Calculated properties

In3As2Sb (space group P-3m1) by AM05 -> density of states within about 0.2 eV of the Fermi level 0.479 states/eV per atom
BaAg2IrF8 (space group P2/m), under biaxial strain of +4.5% in the (100) plane by PBEsol -> volume 15.9 Å³/atom
RhPt8 (space group I4/mmm), uniaxial strain ε = -0.75% along [001] by GFN1-xTB (tight binding) -> volume 17.1 Å³/atom
MgSn2Cl6 (space group C2/m) by r2SCAN+rVV10 -> density 3.297 g/cm³, mean distance to the nearest neighbour 2.578 Å, lattice constant a 16.02 Å, lattice constant b 3.893 Å, lattice constant c 7.668 Å, β of the conventional cell 91.03 °
Au2GeO3 (space group Cc) by r2SCAN0 -> theoretical band gap 2.54 eV
CrRhPd6 (space group P4/mmm) by PBEsol+DMFT -> largest lasting moment of a d shell in the paramagnet 4.031 μB, largest instantaneous moment of a d shell 4.174 μB
ZrSn2S4Se2 (space group C2/m) by LDA (remark: doubtful: it includes the strain energy of another functional's geometry) -> formation energy -0.80 eV/atom
PtCo4Ni (space group P3m1) by LDA -> magnetic moment 1.24 μB/atom
CaIr2Ga2 (space group P4/mbm) by PET-MAD-S 1.6 (machine-learned potential) -> bulk modulus 153 GPa
ordered RbTe0.75Se0.25 (space group Pm), +3% (001) biaxial strain, out-of-plane dimension fixed by M08-HX -> theoretical band gap 3.86 eV
W3MoO12 (space group I4mm), at 9 GPa by MS2 (remark: doubtful) -> electron effective mass 0.24 m_e
Ba6Se4S (space group C2/m), -2% biaxial strain in the (100) plane by r2SCAN -> lattice constant a 8.202 Å, lattice constant b 13.69 Å, lattice constant c 7.936 Å, density 4.621 g/cm³, mean distance to the nearest neighbour 3.239 Å, shortest distance from S to its first shell of neighbours 3.207 Å
PdAu5Cu4 (space group Cmmm) by r2SCAN -> lattice constant a 4.010 Å, lattice constant b 18.53 Å, lattice constant c 4.003 Å, density 15.03 g/cm³, mean distance to the nearest neighbour 2.663 Å
BeZn5S4Te2 (space group P3m1) by rSCAN -> theoretical smallest direct gap 0.774 eV
TaWN (space group P4/nmm) by MACE-MPA-0 (machine-learned potential) -> shear modulus (Hill average) 98.71 GPa, Young's modulus (Hill average) 268.3 GPa, elastic constant C11 451.4 GPa, elastic constant C12 300.6 GPa, elastic constant C13 241.6 GPa, elastic constant C33 403.7 GPa
Ru5NiCu4 (space group P3m1) by HSEsol (remark: doubtful) -> largest spin moment on one atom 1.315 μB
Na3LuCl6 (space group R-3) by PET-OMAD-S+D3(BJ) (machine-learned potential) -> bulk modulus 25 GPa
MoSi2-type Ti2Pd (space group I4/mmm) by v2-sregTM -> theoretical band gap 0.00 eV
TlPbGeO3F (space group P-6m2), at 15 GPa by r2SCAN -> volume 16.3 Å³/atom
Ba7Y3O2 (space group Cmmm), fixed Ba7In3O2 cell by PBEsol -> bulk modulus 30 GPa
ordered Rb0.5Li1.5S (space group C2/m), under biaxial strain of +1.5% in the (100) plane by PBEsol -> theoretical band gap 3.00 eV
ordered Mg0.25Zn0.75S (space group R3m) by PBEsol -> volume 20.0 Å³/atom
CoIr2Pd2 (space group I4/mmm) by PBEsol -> volume 13.5 Å³/atom
In2O (indium(I) oxide) (space group Imma) by r2SCAN -> formation energy -0.59 eV/atom
MnW5 (space group Cmmm), ferromagnetically ordered by r2SCAN (remark: doubtful: it includes the strain energy of another functional's geometry) -> formation energy 0.12 eV/atom
BaBiF6 (space group C2/m) by r2SCAN+D4 -> density of states within about 0.2 eV of the Fermi level 0.448 states/eV per atom
Cu2HgSnSTe3 (space group Cm) by PET-OMAD-S (machine-learned potential) -> formation energy -0.15 eV/atom
Sc3IrO6 (space group R-3), +0.5% biaxial strain in the (0001) plane by SevenNet-l3i5 (machine-learned potential) -> volume 12.2 Å³/atom
Al2B2P3N (space group P3m1) by r2SCAN -> volume 13.3 Å³/atom
Ru3NiSi4 (space group R3) by r2SCAN -> density of states within about 0.2 eV of the Fermi level 0.616 states/eV per atom
MnAlGe (manganese aluminum germanide) (space group Pmmn), 90° magnetic spiral by LDA (remark: doubtful) -> energy relative to the parallel start 63.66 meV per Mn atom
Ga3AlBSb5 (space group R3m), under biaxial strain of +1% in the (0001) plane by PBEsol -> density of states within about 0.2 eV of the Fermi level 0.042 states/eV per atom, energy relative to the unstrained cell 1.997 meV/atom, mean in-plane stress, positive in tension 1.186 GPa